Calculated properties

- O2H4SeBr2 [P1]: r2SCAN+rVV10 net moment 0.00 μB per atom
- AgWF8 [P63mc]: r2SCAN+U+rVV10 volume 13.7 Å³ per atom